LiNO3 (R-3c), neutral interstitial N (N_i), 30 atoms/cell
functional: r²SCAN+D4
total magnetic moment per cell: 1 μ_B
largest local spin magnetic moment μ_spin: 0.193 μ_B